Calculated properties

crystal & system & theory & remark & C 1s core-level binding energy (CLBE, from the surface's pre-adsorption vacuum level, aligned to one measured peak) [eV] \\
\hline
surface-hydroxylated m-HfO$_{2}$(-111) (2.3 OH_t and 2.3 OH_br per nm²) & C atom (bonded to 3 H and Al) of intact adsorbed AlMeCl2, at a coverage of 0.76/nm² & HSE06 ΔSCF on r²SCAN+rVV10 geometries & its lab check passed, but had no case like this; a bond of the surface opens & 287.83 \\
α-cristobalite SiO2(101) with 4.9 single silanols per nm² & C atom (in C7H9MgO3; bonded to O and 3 C) of the adsorbed product of the step O-Mg(EtCp)* + O3 → O-Mg(EtCpO3)* (earlier: Mg(EtCp)2 binds at O-H and loses EtCp as EtCpH), coverage 0.61 per nm² & PBEsol ΔSCF on r²SCAN+rVV10 geometries & its lab check passed, but had no case like this; the product may have lower forms & 291.34 \\